Simulation summary

- AlO2Rb [Fd-3m], +2.4% (001) biaxial strain, out-of-plane dimension fixed: RPBE strain energy per atom 10.90 meV atom⁻¹, ⟨σ∥⟩ (tension positive) 3.987 GPa